DFT results

Within PBEsol on HSE06 geometries, a substitutional Na impurity (Na_C) in diamond (carbon) (charge 0, spin 3/2, about Td symmetry, nucleus: C with 4 C at 1.54 to 1.55 Å, 2.54 Å from the atom with the most spin, mean of 12 alike) is found to have an isotropic ¹³C hyperfine coupling constant of 3.34 MHz, a dipolar ¹³C hyperfine coupling constant T (A∥ = a_iso + 2T) of -0.41 MHz and a site spin magnetisation (Voronoi-cell integration) of 0.014 electrons.
A defect pair of a substitutional vanadium impurity at the Si site and an interstitial H atom in 4H-silicon carbide (4H polytype, charge 0, spin 1, on the quasi-cubic site of Si, about Cs symmetry, nucleus: C with 3 Si at 1.84 to 1.85 Å and 1 V at 2.00 Å, 2.0 Å from the atom with the most spin) was studied in DD-PBE0 on HSE06 geometries, where its isotropic ¹³C hyperfine coupling constant equals -10.2 MHz, its dipolar ¹³C hyperfine coupling constant T (A∥ = a_iso + 2T) equals 1.42 MHz and its site spin magnetisation (Voronoi-cell integration) equals 0.003 electrons.
Within PBEsol on HSE06 geometries, the C–Mg complex (C_O–Mg_Zr) in monoclinic zirconium dioxide (charge 0, spin 1, on the O site with 3 Zr at a mean 2.09 Å, about C1 symmetry, nucleus: C with 1 O at 1.32 Å, 3 Zr at 2.36 to 2.71 Å and 1 Mg at 2.40 Å, part of the defect and with the most spin) is found to have an isotropic ¹³C hyperfine coupling constant of 39.7 MHz, a dipolar ¹³C hyperfine coupling constant T (A∥ = a_iso + 2T) of -26.8 MHz and a site spin magnetisation (Voronoi-cell integration) of 1.087 electrons.
The C–C complex (C_B–C_N) in zinc-blende boron nitride (charge +1, spin 1/2, about Cs symmetry, nucleus: C with 1 C at 1.50 Å and 3 B at 1.59 to 1.72 Å, part of the defect and with the most spin) was studied in HSE06, where its isotropic ¹³C hyperfine coupling constant equals 15.9 MHz, its dipolar ¹³C hyperfine coupling constant T (A∥ = a_iso + 2T) equals 37.9 MHz, its site spin magnetisation (Voronoi-cell integration) equals 0.315 electrons, its s contribution to the site's PAW-sphere spin magnetisation equals 0.009 electrons and its Np↑ − Np↓ in the atom's PAW sphere equals 0.209 electrons.